Calculated properties

A thin film exposing the (10-10) face of TaMoN2 (approximately 7 Å thick, with As on the outermost N sites) was studied in PBEsol, where its work function φ equals 4.89 eV.

Within HSEsol, a nanosheet of InSbSe2Te is found to have a theoretical bandgap of 1.06 eV.

Neutral antisite sulfur on the phosphorus sublattice in KLi2PS4 (space group I-42m, No. 121) (32-atom simulation cell, with respect to the elemental phases) was studied in optB86b-vdW (remark: doubtful: it includes the strain energy of another functional's geometry), where its E_f equals 3.27 eV.

In the lab, bulk AlCu (body-centered orthorhombic) shows a band gap of 0 eV (metallic, no gap). Within PBEsol, the (11-20) surface of AlCu (space group P-6m2) (9.7 Å film) is found to have a theoretical bandgap of 0.00 eV.

As measured, SnS2 (P-3m1) has a formation enthalpy of -154 kJ/mol (298 K). SnS2 (tin(IV) sulfide) (space group Fd-3m, No. 227) was studied in PET-MAD-S 1.6 (machine-learned potential), where its formation enthalpy equals -0.52 eV/atom.

the (11-20) CdIn4As4S surface (space group R3m, No. 160) (4.3 Å slab) was studied in PBE+D3(BJ) (remark: doubtful: it includes the strain energy of another functional's geometry), where its surface energy equals 0.52 J/m².

Within PBE, the (11-20) surface of La2ScAlO6 (space group R-3) (5.6 Å film) is found to have a theoretical bandgap of 3.96 eV.

A nitrogen substitutional on oxygen in cubic BZO (space group Pm-3m, No. 221) (8.33% N doping) was studied in PBEsol (remark: doubtful: the cell's symmetry or starting geometry may have kept it from a lower structure), where its theoretical ε(lowest unoccupied) − ε(highest occupied) equals 0.000 eV.

Within HSE06, La substituting for Sc in ScBiO3 (space group R3c) (1 in 6) is found to have a theoretical largest eigenvalue gap in the neighborhood of the Fermi level of 3.830 eV and a theoretical ε(lowest unoccupied) − ε(highest occupied) of 3.830 eV.

Within PBEsol, the (11-20) surface of Cd2ZnSeTe2 (space group P3m1) (8.8 Å film) is found to have a surface energy of 0.28 J/m².

GaAl3As2P2 (space group Pm, No. 6) was studied in PBEsol, where its density equals 3.485 g/cc, its mean nearest-neighbor separation equals 2.390 Å, its a equals 6.815 Å, its b lattice parameter equals 3.940 Å, its cell length c equals 6.818 Å and its conventional-cell β equals 109.4 °.

Measurements on NiH (Fm-3m) find a = 3.725 Å (β, fcc). Within r²SCAN, fcc nickel monohydride is found to have an a of 3.681 Å, a density of 7.949 g/cc, a mean nearest-neighbor separation of 1.841 Å and a minimum interatomic distance of 1.841 Å.

Within LDA, GaAl5As6 (space group C2/m, No. 12) is found to have a N(E) within ~0.4 eV of EF of 0.285 states/eV per atom.

A nanosheet of SiS2 (silicon(IV) sulfide) was studied in HSE06@PBE, where its theoretical largest eigenvalue gap in the neighborhood of the Fermi level equals 2.781 eV and its theoretical ε(lowest unoccupied) − ε(highest occupied) equals 2.781 eV.

A nanosheet of In5GaSe6 was studied in PBE0@PBE (remark: doubtful), where its electron affinity χ equals 3.64 eV.

Within PBE, a neutral gallium monovacancy in hexagonal gallium(III) phosphide (36-atom supercell, Ga-rich conditions) (remark: doubtful: it includes the strain energy of another functional's geometry) is found to have an E_f of 3.79 eV.